DFT results

Compound	Symmetry	Case	Theory	Remark	Result
2H-molybdenum diselenide	-	Se-site F	HSE06	this method missed its lab check	(+1/0) charge transition level above the VBM 0.58 eV; donor ionization energy (+1/0) 0.83 eV
amorphous In-Ga oxide (In:Ga = 2:1)	-	In atom (bonded to 4 O; 3.40 Å from the defect) at an O vacancy holding two H (charge 0; as two H on metals; the missing O was bonded to 3 In and 1 Ga; nearest metals Ga at 1.9 Å, In at 2.2 Å, In at 2.3 Å, In at 2.5 Å and In at 3.4 Å)	HSE06 on r2SCAN geometries	such values missed their lab check, which had only other elements; a learned potential made the glass	indium-115 quadrupolar coupling C_Q 121 MHz
the reaction OBO* → BO* + O* on Rh(111)	-	-	r2SCAN+rVV10//rev-vdW-DF2	the same calculation in rev-vdW-DF2 missed its lab check; the slab's lower magnetic state isn't used	transition-state energy relative to the adsorbed reactant 1.43 eV
amorphous InGaZnO4	-	O atom (of a hydroxyl; neighbours Zn at 1.93 Å (which has 4 O), In at 2.25 Å (5 O), In at 2.33 Å (4 O); H at 0.973 Å; 0.97 Å from the defect) at interstitial H (charge -1; as a hydroxyl; nearest metals Zn at 2.4 Å, Ga at 2.6 Å, In at 2.6 Å, In at 2.9 Å and Zn at 3.2 Å)	r2SCAN	such values missed their lab check; a learned potential made the glass; it may ionize in a larger cell; metals trap two of the electrons, and in HSE06 such forms are almost never as stable as charge +1; includes a lasting rearrangement of the glass	¹⁷O C_Q -5.95 MHz; quadrupolar asymmetry 0.53
cyclo-CH2CH2CH2CH2CH2CH2CHCH_ads at the Ir(111) surface	-	-	rev-vdW-DF2	this method missed its lab check on binding energies	free energy of adsorption with harmonic vibrational contributions at 200 °C and 10 Pa -0.28 eV; free energy of adsorption with harmonic vibrational contributions at 300 °C and 10 Pa 0.00 eV; free energy of adsorption with harmonic vibrational contributions at 400 °C and 10 Pa 0.28 eV
gas-phase ion-pair formation e⁻ + Ru(NMe2)3 → Ru(NMe2)2⁺ + NMe2⁻ + e⁻	-	-	r2SCAN-D4//ωB97X-D3(BJ)	not checked against measurements	reaction threshold energy from thermochemistry at 0 K 8.77 eV
single Hf atom on free-standing ML 1H-WSe2 with one empty Se column	-	where it lands, in a periodic sheet of 79 atoms	r2SCAN+rVV10	-	ε_HOMO relative to E_vac on the atom's side -4.82 eV; LUMO level, with the atom-side vacuum level as zero -3.66 eV
amorphous SiO2 between TaN(001) electrodes with 4.0 more O per nm²	-	mean line of the regular O atoms 3 to 5.5 Å from the metal in the amorphous SiO2 in a stack	LAK ΔSCF on r2SCAN geometries	one small model of the interface; the oxide's binding energies are probably too high	O 1s core-level binding energy referenced to E_F and calibrated against one experimental peak 532.63 eV
Li2AgIn	#216	-	r2SCAN	not checked against measurements	ρ₀λ product (constant mean free path approximation) 9.79 ×10⁻¹⁶ Ω m²
ZnO (P63mc) with S on 6.25% of the O sites (2.6×10²¹ cm⁻³)	-	periodic array of neutral dopants, at the undoped r2SCAN lattice, no spin-orbit coupling	HSE06 on r2SCAN geometries	not checked against measurements	relative conduction band velocity at E_F assuming one electron per dopant (doped over undoped, with the dopant-array band-folding correction) 1.01; Bloch spectral weight of the unfolded CB where E_F would lie if each dopant donated one electron 93 %; S contribution to the conduction band at the energy reached by filling it with one electron per dopant 2.8 %; replaced-atom character of the undoped conduction band at the energy corresponding to a filling of one electron per dopant 3.6 %
β-Si3N4(0001) with 6.0 NH2 and 6.0 NH per nm²	-	C atom (in C13H17HfO; bonded to H, 2 C and Hf; one of 8 alike) of the adsorbed product of the step N-H* + Hf(MeCp)2Me(OMe) → N-Hf(MeCp)2(OMe)* + CH4, coverage 0.67 per nm²	HSE06 ΔSCF on r2SCAN+rVV10 geometries	not checked against measurements; the product may have lower forms	core-level C 1s binding-energy shift (relative to C bonded to H, 2 C and Hf in gaseous Hf(MeCp)2Me(OMe), 1.42, 1.42 and 2.50 Å from its heavy neighbours) -0.99 eV
Al2SiO5 in the amorphous state	-	reaction Al-O + H2O → Al-OH + H-O of one molecule with one Al-O bond, at one 1.8 Å bond picked as typical, with the attacked Al bonded to 4 O, and the leaving O to 3 Al at angles of 123° and 127° to the bond	PBE0-D3(BJ) on r2SCAN+rVV10 geometries	a learned potential made the glass; the attacked bond doesn't fully break	calculated HOMO–LUMO gap of the transition-state cell at Γ 6.50 eV; calculated Γ–Γ gap of the periodic cell in the product configuration 6.47 eV